Calculated properties

According to r2SCAN meta-GGA, iron cobalt nitride (Fe<sub>3</sub>CoN<sub>4</sub>) [#215] (remark: doubtful: two programs disagree under PBEsol) has an index of refraction n for 589 nm light of 2.965, an Im(ñ) at 589 nm of 4.505 and an Im(ñ) at 193 nm of 1.716.
According to r2SCAN meta-GGA, PtSbS [P213] (at 6 GPa) (remark: doubtful) has an index of refraction n for 589 nm light of 3.176, an Im(ñ) at 589 nm of 1.331 and an index of refraction n for 193 nm light of 1.949.
According to r2SCAN meta-GGA, B2 TiRu [Pm-3m] (remark: doubtful: two programs disagree under PBEsol) has an index of refraction n for 589 nm light of 5.697 and an Im(ñ) at 193 nm of 2.865.
At the rev-vdW-DF2 level, hafnium sulfide (HfS<sub>5</sub>) [#63] shows an index of refraction n for 589 nm light of 3.278, an index of refraction n for 193 nm light of 2.036 and an Im(ñ) at 193 nm of 2.030.
At the r2SCAN meta-GGA level, GeSnO<sub>3</sub> [#221] (remark: doubtful: two programs disagree under PBEsol) shows an index of refraction n for 589 nm light of 2.818.
At the r2SCAN meta-GGA level, chromium arsenide (CrAs) [#109] (using the VAs cell parameters) (remark: doubtful: two programs disagree under PBEsol) shows an index of refraction n for 589 nm light of 3.366 and an Im(ñ) at 589 nm of 2.578.
According to r2SCAN meta-GGA, the Ti-Ir compound TiIr [#221] (under 12 GPa pressure) (remark: doubtful: two programs disagree under PBEsol) has an index of refraction n for 589 nm light of 3.440 and an Im(ñ) at 193 nm of 2.900.
According to mTASK, GeH<sub>4</sub> [#51] (remark: doubtful) has an index of refraction n for 589 nm light of 0.214.
According to DFT (PBEsol), the Cu-Al-Pt compound Cu<sub>10</sub>AlPt [#189] (remark: doubtful) has an index of refraction n for 589 nm light of 1.802.
At the r2SCAN meta-GGA level, nickel platinum silicide (NiPt<sub>3</sub>Si<sub>8</sub>) [#221] (remark: doubtful) shows an index of refraction n for 589 nm light of 3.525 and an Im(ñ) at 589 nm of 1.540.
At the r2SCAN meta-GGA level, aluminum bismuth selenide (AlBiSe) [#62] (remark: doubtful) shows an index of refraction n for 589 nm light of 3.708 and an Im(ñ) at 589 nm of 0.394.
According to DFT (PBEsol), Sb2Te2Se [Immm] (remark: doubtful) has an index of refraction n for 589 nm light of 3.615.